Calculations on a boron interstitial in diamond cubic elemental silicon (charge +1, C3v symmetry, atom: the defect's B, with 5 Si as neighbours) with r2SCAN yield a single-atom (Einstein) wavenumber (stiffest axis, with all other atoms held) of 675 cm-1, a single-atom (Einstein) wavenumber (middle axis, with all other atoms held) of 396 cm-1 and a single-atom (Einstein) wavenumber (softest axis, with all other atoms held) of 395 cm-1.